Simulation summary

1. amorphous InGaZnO4 generated with a cooling rate of 270 K/ps, O atom (bonded to 3 In, 1 Ga and 1 Zn; to 2 In, 1 Ga and 1 Zn without the defect; 3.11 Å from the defect) at an O vacancy holding two H (charge 0; as two H on metals; the missing O was bonded to 1 In, 1 Ga and 2 Zn; nearest metals Ga at 1.9 Å, Zn at 2.1 Å, Zn at 3.1 Å, In at 3.3 Å and In at 3.4 Å): r2SCAN (remark: such values missed their lab check; a learned potential made the glass; includes a lasting rearrangement of the glass; the sign means little, as η is near 1) ¹⁷O quadrupole coupling C_Q (eQV_zz/h) 1.26 MHz, electric-field-gradient (EFG) asymmetry η 0.94